We ran PBEsol on r2SCAN geometries on Pd migration by the vacancy mechanism in Ni2Al3 in P-3m1 (on Ni's site, paired with a vacancy of Ni, rich limits set by the pure elements or spontaneous vacancies, ignoring other compounds) (remark: the same calculation in r2SCAN missed its lab check; the whole cell distorts, so it may depend on the cell's size; diffusion in real samples may be far faster) and found that its activation energy of diffusion with equilibrium vacancies, Ni-rich is 4.52 eV and its activation energy of diffusion with equilibrium vacancies, Al-rich is 2.97 eV.
When an interstitial S atom (S_i) in CW in P-6m2 (most stable configuration, S chemical potential from H2S (reactant) and H2 (product)) is calculated with RPBE on rescaled r2SCAN geometries (remark: not checked against measurements), the E_sol (no ZPE) is 6.21 eV and the solution energy E_sol with r²SCAN ZPE is 6.17 eV.
We ran r2SCAN+rVV10 on a surface Al atom (bonded to 5 O, and to O of the adsorbate; 1.8 Å below the adsorbate-free surface's top heavy atom) beside intact adsorbed 2,2,6,6-tetramethyl-3,5-heptanedione (enol) on a-Al2O3 (7.2 OH/nm²) (adsorbate coverage of 0.45 per nm²) (remark: one small patch, and a learned potential made the glass; the surface is metastable, as it has a lower form) and found that its shortest Al–O bond is 1.82 Å, its largest bonded Al–O distance is 2.24 Å and its Al–O bond length to the adsorbate is 1.89 Å.
When the reaction Zr* + F* + SiI4(g) → ZrI* + SiFI3(g) at the added Zr atom (originally bonded to 6 F) on (100) surface of β-ZrF4 with one ZrF4 unit added (1.54 nm² slab cell) is calculated with RPBE//r2SCAN+rVV10 (remark: not checked against measurements), the ΔE_rxn for the ligand-uptake step is -0.02 eV.
We ran HSE06 on Ni substituting for Si (NiSi) in 3C-CSi in F-43m (3C polytype, charge +1, spin 1/2, about C3v symmetry, nucleus: Si with 4 C at 1.88 to 1.89 Å, 3.07 Å from the atom with the most spin, mean of 3 alike) (remark: the isotropic part lacks core polarization) and found that its ²⁹Si A-tensor principal component of least magnitude is 11.2 MHz, its middle principal silicon-29 HFC value by magnitude is 11.6 MHz and its ²⁹Si A-tensor eigenvalue of greatest magnitude is 12.0 MHz.
When W substituting for Zr (WZr) in m-O2Zr (charge 0, spin 1, about C1 symmetry, nucleus: Zr with 7 O at 2.05 to 2.28 Å, 3.44 Å from the atom with the most spin) is calculated with PBEsol on HSE06 geometries (remark: hardly checked against measurements for such a metal; the isotropic part is numerically unsure by about 3 MHz; the isotropic part lacks core polarization), the ⁹¹Zr isotropic hyperfine coupling constant is -5.45 MHz.
When Cu substituting for Si (CuSi) in O4SiZr in I41/amd is calculated with r2SCAN with HSE06 band edges (remark: such peaks were too low in GaN; this method missed its lab check on levels), the peak emission energy Eem for electron capture at charge -1 (if radiative) is 2.48 eV.
When La substituting for Al (LaAl) in Al3As4In in P-43m (ordered alloy) is calculated with HSE06, the only thermodynamically stable charge state is 0.00 e.
We ran HSE06 on r2SCAN geometries on interstitial Ti in amorphous Ga2O3 (EF at midgap) (remark: not checked against measurements; a learned potential made the glass) and found that its energetically favoured charge state is 4 e.
We ran r2SCAN on a free-standing 0.61 nm thick (001) film of PdSi in Pnma (8 atomic layers, both faces Si-terminated and cut 0.73 Å above the next Pd layer) and found that its density of states at the Fermi level is 0.426 states/(eV atom).
When a free-standing (100) slab of polar orthorhombic (Pca21) Hf0.5Zr0.5O2 with 6 cation layers (polarized along c, alternating planes of hafnium and zirconium, 1 oxygen per 26 Å² of each face exchanged for 2 chlorine apiece) is calculated with one-shot HSE06 on r2SCAN+rVV10 orbitals and geometries (remark: not checked against measurements; the k-mesh can miss a band edge), the electron affinity of the P+ face measured from the bulk EC is 3.34 eV and the χ (bulk CBM, P⁻ surface) is 3.89 eV.
When interstitial Sn in amorphous Ru80P20 (initially placed in the largest voids and relaxed, averaged over sites) is calculated with r2SCAN (remark: this method missed its lab check; a learned potential made the glass; single hops understate the barrier to diffusion), the lowest barrier for a single hop is 1.84 eV.
When the cleavage of the Si–H bond in Si(SiH3)3-H (Si cluster model) by aqueous HF2⁻ (4 additional explicit water molecules, 1 M etchant, associative mechanism) is calculated with PBE0-D3(BJ)/SMD//B3LYP-D4 (remark: this method missed its lab check; the change with temperature is unreliable), the log10 of the Eyring rate constant per bond (s⁻¹) at 80 °C and 1 M etchant is -1.2.
We ran HSE06 on an In–vacancy defect pair (InZn–VSe) in SeZn (lowest-energy configuration for each charge state) (remark: not checked against measurements) and found that its lowest principal value of the elastic dipole tensor for q = -1, EF = E_VBM (positive = expansive) is -8.4 eV, its second-largest principal value of the elastic dipole tensor Pij at q = -1 with the Fermi level at the valence band edge (positive sign for expansion) is -7.3 eV and its maximum principal elastic dipole, charge -1, EF − E_VBM = 0 (positive for expansion) is -0.7 eV.
When a surface Hf atom (bonded to 6 O, and to Cl of the adsorbate; 1.9 Å below the adsorbate-free surface's top heavy atom; one of 2 alike) beside reacted SiCl4 (split into Cl3Si (on Hf and O) and Cl (with no bond to the surface)) on (-111) face of monoclinic-phase HfO2 hydroxylated to 2.3 terminal and 2.3 bridging OH nm⁻² with 2.3 coadsorbed H2O nm⁻² (adsorbate coverage of 0.76 per nm²) is calculated with PBEsol ΔSCF on r2SCAN+rVV10 geometries (remark: its lab check passed, but had no case like this; other products may be lower; less sure for a transition metal in a compound), the binding energy offset of the hafnium 4f7/2 photoemission peak from the substrate's own peak is 0.24 eV.
When FLi in Fm-3m ((110)[1-10] shear loading, all other σij = 0) is calculated with r2SCAN, the minimum acoustic wave modulus ρv_min² (7% shear strain) is 37.9 GPa and the minimum acoustic wave modulus ρv_min² (10.5% shear strain) is 29.5 GPa.
We ran PBEsol + non-self-consistent spin-orbit coupling on rescaled r2SCAN geometries on a freestanding 0.85 nm thick membrane with (110) surface orientation, made of Al2Au in Fm-3m (4-layer slab) and found that its density of states at the Fermi level is 0.454 states/(eV atom).
We ran r2SCAN+rVV10 on an isolated W adatom on W(110) with 0.25 ML of Cr substituted into the surface layer (remark: this method missed its lab check on metal adatoms; the slab's magnetism may be an artefact; the added element's arrangement is assumed) and found that its adsorption energy referenced to the isolated gas-phase atom (negative if bound) is -7.130 eV.
We ran harmonic transition-state theory on rev-vdW-DF2 on the reaction SiH3CH3* → CH3* + SiH3* on Si-terminated MnP-type RhSi(011) (axes b < a < c) precovered with 20.2 Rh per nm² (slab cell with a surface area of 1.58 nm²) (remark: this method missed its lab check on clean surfaces' barriers; it may split as it lands; the path may rise further; only an estimate, as no saddle converged; further bonds break past the saddle) and found that its log10 kf(200 °C) in s⁻¹ is 12.0, its log10 kf(300 °C) in s⁻¹ is 12.1 and its log10 kf(400 °C) in s⁻¹ is 12.1.
We ran optB86b-vdW on r2SCAN geometries on an interstitial Ir atom (Ir_i) in Si2Ti in Cmcm (remark: not checked against measurements) and found that its solution energy of Ir relative to bulk Ir is 0.82 eV.
We ran harmonic transition-state theory on r2SCAN+rVV10//rev-vdW-DF2 on the reaction Al(MeCp)(CH3)* → Al(MeCp)* + CH3* on Al-terminated D023-ZrAl3(110) (remark: the same calculation in rev-vdW-DF2 missed its lab check on barriers) and found that its log10 kf(200 °C) in s⁻¹ is 11.2, its log10 kf(300 °C) in s⁻¹ is 11.4, its log10 kf(400 °C) in s⁻¹ is 11.6 and its log10 of the reverse rate coefficient in s⁻¹ per surface site at 300 °C, for unit coverages of the reacting species is 10.1.
When a Ga atom (neighbours O at 1.83, 1.85 and 1.94 Å; H at 1.58 Å; nearest metal Ga at 2.95 Å; 1.58 Å from the defect) at interstitial H (charge -1; as H on metal; nearest metals Ga at 1.6 Å, Zn at 2.1 Å, Zn at 2.8 Å, Ga at 2.9 Å and Zn at 3.5 Å) in a-GaZnO (Ga:Zn = 2:1) is calculated with LAK on r2SCAN geometries (remark: such values missed their lab check; a learned potential made the glass; usually not the lowest form at this charge; includes a lasting rearrangement of the glass; the sign means little, as η is near 1), the gallium-71 quadrupolar coupling C_Q is -15.3 MHz and the asymmetry parameter of the nuclear quadrupole interaction is 0.99.
When the protonolysis reaction BCl3(g) + PH3(g) → BCl2PH2(g) + HCl(g) is calculated with transition-state theory with Eckart tunneling on r2SCAN-D4//ωB97X-D3(BJ) (remark: the same calculation in ωB97M-V missed its lab check on rates), the log10 rate constant (cm3 molecule-1 s-1, 100 °C, high-P limit) is -28.3, the log10 rate constant (cm3 molecule-1 s-1, 200 °C, high-P limit) is -25.0, the log10 rate constant (cm3 molecule-1 s-1, 300 °C, high-P limit) is -22.8 and the log10 rate constant (cm3 molecule-1 s-1, 400 °C, high-P limit) is -21.2.
When a Zn atom (bonded to 3 O and 1 H; to 4 O without the defect; 2.12 Å from the defect) at an O vacancy holding one H (charge +1; as H on metal; the missing O was bonded to 1 Ga and 3 Zn; nearest metals Ga at 1.7 Å, Zn at 2.2 Å, Zn at 2.3 Å, Zn at 2.6 Å and Zn at 3.4 Å) in a-GaZnO (Ga:Zn = 1:2) is calculated with r2SCAN (remark: not checked against measurements; a learned potential made the glass; without the cell's charged background, about 0.2 eV higher per unit of positive charge; with the core hole its sign may differ), the Zn 1s binding energy shift in the initial-state approximation, relative to the Zn mean in the pristine film is 0.20 eV and the Zn 1s binding energy shift in the initial-state approximation, relative to the same atom without the defect is 0.76 eV.
We ran r2SCAN+rVV10 on the reaction O-H* + SiH2Cl2 → O-SiH2Cl* + HCl (first ligand exchange) on hydroxylated anatase TiO2(001), with 4.7 terminal OH per nm² (1.28 nm² cell) (remark: other bonds change too) and found that its ΔE_ZPE of the overall reaction, from separated reactants to separated products is -0.08 eV.
When one He atom in amorphous CaMgSi2O6 (at one cell's lowest site, centred 2.59 Å from the nearest atom of the undisturbed glass, closest contact He to Ca 2.60 Å, at rest) is calculated with r2SCAN+rVV10 (remark: a learned potential made the glass), the harmonic vibrational frequency of the guest's highest mode with the glass atoms frozen is 260 cm^-1, the 2nd largest harmonic wavenumber of the guest species with the host immobilized is 250 cm^-1 and the 3rd highest guest harmonic frequency in the frozen-host approximation is 140 cm^-1.
We ran RPBE//r2SCAN+rVV10 on the etch step *Ga + *PH2 + HF(g) → *Ga-F + PH3(g) (HF turning PH2 into PH3; once the site has reacted with 2 HF) on bare GaP(110) (1.25 nm² cell) (remark: not checked against measurements) and found that its adsorption energy ΔE_ads of the unreacted species (more negative = more strongly bound) is -0.31 eV, its net energy change from isolated reactants to isolated products is 0.10 eV, its overall reaction energy at the best site identified (reactants and products both separated) is -0.24 eV and its energy change on forming the adsorbed products from the separated reactants is -0.19 eV.
When the F-for-O substitution in amorphous In-Zn oxide with 1 In to every 1 Zn (at the oxygen position bound to zinc at 1.92, 1.96 and 2.04 Å and to indium at 2.21 Å before defect formation) is calculated with DD-PBE0 (remark: a learned potential made the glass; not checked against measurements; one site in one model; includes a lasting rearrangement of the glass), the Fermi level, counted upwards from the conduction band minimum, at which the ion takes two electrons and parts into a neutral O vacancy and a distant ion (charge +1) is 0.68 eV.
We ran RPBE on rescaled r2SCAN geometries on an additional S atom in a-TaN (avg. over cells, w/o ZPE) (remark: not checked against measurements; the glass itself settled at a saddle, which makes this unsure; one hop may have a higher saddle; leaves out a cell with no converged saddle; for H in metallic glasses such barriers are mostly above the measured ones; a learned potential made the glass) and found that its Ea,perm (per atom, vs. triplet S2 gas) is 3.10 eV.
When a Zn atom (bonded to 4 O; 3.81 Å from the defect) at an O vacancy holding one H (charge -1; as H on metal; the missing O was bonded to 1 Ga and 2 Zn; nearest metals Zn at 1.5 Å, Zn at 2.1 Å, Ga at 2.7 Å, Ga at 2.9 Å and Ga at 3.4 Å) in amorphous Ga-Zn oxide (Ga:Zn = 1:1) is calculated with r2SCAN (remark: not checked against measurements; a learned potential made the glass; metals trap two of the electrons; without the cell's charged background, about 0.2 eV higher per unit of positive charge; with the core hole its sign may differ), the Zn 1s binding energy shift in the initial-state approximation, relative to the Zn mean in the pristine film is -0.01 eV and the Zn 1s binding energy shift in the initial-state approximation, relative to the same atom without the defect is -0.04 eV.
We ran HSE06 on an Al–Al defect pair (AlY–AlY) in bixbyite O3Y2 (charge -1, spin 1/2, on the Y site with 6 O at a mean 2.28 Å and the Y site with 6 O at a mean 2.28 Å, about C1 symmetry, nucleus: Y with 6 O at 2.21 to 2.41 Å, with the most spin) (remark: hardly checked against measurements for such a metal; the orbital term is left out, and may be large; the isotropic part lacks core polarization) and found that its isotropic hyperfine constant a of yttrium-89 is -48.1 MHz and its A_dip(⁸⁹Y) (A∥ = A_iso + 2A_dip) is -4.11 MHz.
We ran PBEsol + Landauer transport on Mg at the Σ9 (114)[1-10] symmetric tilt grain boundary in fcc Cu (substituting for Cu, 3.69 solute atoms per nm²) (remark: the same calculation in r2SCAN missed its lab check on pure metals' clean boundaries; a lower structure may exist; may not be converged) and found that its solute contribution to the specific grain boundary resistance is 0.014 fΩ m², its areal resistance is 0.132 fΩ m², its mean reflection coefficient for electrons is 13.0 % and its area-normalised Landauer conductance, G/A is 0.9874 ×10¹⁵ S/m².